Calculated properties

* Ag₃Li₂Lu (space group No. 164): AM05 (remark: doubtful: it includes the strain energy of another functional's geometry) formation energy -0.1 eV/atom
* Sc5SiTe5 (space group C2/m): BEEF-vdW (remark: doubtful: it includes the strain energy of another functional's geometry) formation energy -1.1 eV/atom
* CaCo3V4O12 (space group Im-3): r2SCAN+rVV10 density of states N(E) averaged over approximately E_F ± 0.4 eV 0.427 states/eV per atom, spin polarisation of the electronic states near the Fermi level 93.54 %, largest atomic spin magnetic moment 2.435 Bohr magnetons
* Ta2WCo12 (space group I4/m): PET-OMat-S (machine-learned potential) Debye temperature Θ_D from the average sound velocity 412.4 K
* Cs₂F₅MoO (space group No. 107): DFT-PBEsol largest atomic spin magnetic moment 0.414 Bohr magnetons
* Ge₂In₃La₃Ni (space group No. 189): DFT-PBEsol volume per atom 23 Å^3/atom
* F₆MnNaRb₂ (space group No. 139): DD-RSH-CAM (remark: doubtful) calculated widest gap in the density of states around E_F 8.700 eV
* NiPd₂Sn₄ (space group No. 166), gallium-for-tin substitution (Ga(Sn)) (7-fold site), 1 in 16: rev-vdW-DF2 (remark: doubtful: it includes the strain energy of another functional's geometry) substitutional energy -0.3 eV
* F₆RuTl(11-20) (space group No. 166), 7.7 Å film: SCAN+rVV10 magnetic moment 0.4 μB per atom
* Al₅MgSc₄(110) (space group No. 123), 4.5 Å film: DFT (r2SCAN) E_vac − E_F 3.5 eV
* AlB2-type B₂Sc (space group No. 191), strontium-for-scandium substitution (Sr(Sc)), 12.5% Sr: r2SCAN+SOC density of states N(E) averaged over approximately E_F ± 0.4 eV 0.283 states/eV per atom
* MnAg4Pt4 (space group Cm): BEEF-vdW magnetic moment 0.5 μB per atom
* CrRh₂Te₄(001) (space group No. 12), 17.8 Å film: hybrid DFT (HSE06) calculated band-gap energy 0.0 eV
* NiPt₂Ta (space group No. 59): DFT-PBEsol formation energy -0.7 eV/atom
* CuSc₅Zn₄(110) (space group No. 123), 9.3 Å film: DFT-PBEsol density of states N(E) averaged over approximately E_F ± 0.2 eV 1.105 states/eV per atom
* AgS₂Y (space group No. 156), neutral yttrium-on-silver antisite (Y(Ag)), 36-atom cell, from the pure elements: rVV10 (remark: doubtful: it includes the strain energy of another functional's geometry) formation energy -1.1 eV
* BaBiCdF(100) (space group No. 129), 9.3 Å film: DFT (r2SCAN) surface energy σ 0.5 J/m2
* tetragonal AgGaS₂, chromium-for-silver substitution (Cr(Ag)), 1 in 8: DFT-PBEsol substitutional energy 0.8 eV
* HfSnTe₄ (space group No. 156), indium-for-tin substitution (In(Sn)), 1 in 4: r2SCAN+D3(BJ) substitutional energy -0.2 eV
* AgAsKRb (space group No. 11): vdW-DF (remark: doubtful: it includes the strain energy of another functional's geometry) formation energy -0.5 eV/atom
* ordered In₀.₅Al₀.₂₅Ga₀.₂₅Ag₃ (space group No. 139): DFT (r2SCAN) (remark: doubtful: two programs disagree under PBEsol) extinction coefficient at 589 nm 4.272, n(193 nm) 1.082
* Au₃CuInSb (space group No. 160): DFT (LDA) (remark: doubtful: it includes the strain energy of another functional's geometry) mixing energy relative to Cu₄InSb and Au₄InSb in the F-43m structure -16.09 meV atom⁻¹
* Se₅Zr (space group No. 63), 2D sheet, 1 layer: rev-vdW-DF2 cleavage energy 0.3 J/m2
* Cl₂N₂O₄PdRb₂(100) (space group No. 64), 7.6 Å film: DFT (r2SCAN) surface energy σ 0.1 J/m2